Computed values

- tetragonal Cu3Ti2Ca [P4/mmm], fixed CaTi2Ir3 cell: HSE06 net spin moment 0.34 μ_B/atom
- monoclinic Ga2InAlP3As [Cm]: r2SCAN volume 22.2 Å³/atom
- orthorhombic PH2F3 [Cmcm]: HSE06+D3 calculated minimum direct energy gap 8.519 eV
- tetragonal GaPt2CaSi [I4mm]: PBEsol enthalpy of formation -0.89 eV per atom
- rhombohedral SbAsP6 [R3]: PBEsol (remark: doubtful) electron effective mass 0.25 m₀
- tetragonal SnGaAlMgAs4 [I-4], at a pressure of 1 GPa: HISS (remark: without LO-TO splitting) highest-frequency Γ mode without LO–TO splitting 353 cm-1
- Cs4CuAu2Ag [Pmm2]: HSE06 enthalpy of formation -0.05 eV per atom
- triclinic Bi2MgF12 [P-1]: PET-MAD-S 1.6+D3(BJ) (machine-learned potential) enthalpy of formation -2.39 eV per atom
- tetragonal InAgMg2Se4 [I-42m], at a pressure of 2 GPa: HSE06 calculated minimum direct energy gap 2.303 eV
- trigonal MoTiWS6 [P3m1]: PBEsol+DMFT largest lasting magnetic moment of any d shell in the paramagnetic regime 0.043 μB, largest instantaneous d-shell moment m_inst 1.733 μB, quasiparticle mass enhancement 1.075
- tetragonal Zn6CuV [P4/mmm]: HSE06 calculated band gap 0.00 eV
- cubic HgCd3O4 [Pm-3m]: RPA@r2SCAN energy of mixing ΔE_mix (reference states: CdO and HgO, both in space group Fm-3m) 10.59 meV/atom
- cubic Hg3BeS4 [P-43m]: GLLB-SC harmonic mean of the directional hole effective masses 0.940 m₀
- LaYGaGe [Amm2]: PBEsol compression modulus 69 GPa
- rhombohedral Cu3HfSeS3 [R3m]: PET-MAD-S 1.6 (machine-learned potential) transverse sound velocity vt of the polycrystalline aggregate 1.888 km/s, Debye characteristic temperature from elastic data 224.6 K
- tetragonal InMgBr2Cl [P4/mmm]: r2SCAN D_calc 3.989 g/cc, nearest-neighbor distance averaged over all atoms 2.767 Å, avg. distance from Cl to its 2 NNs 2.437 Å, avg. distance from Br to its 2 NNs 2.672 Å